With HSE06@PBE, we obtain for the (110) surface of cubic AlP (d_slab = 9.7 Å) an electron affinity of 4.5 eV.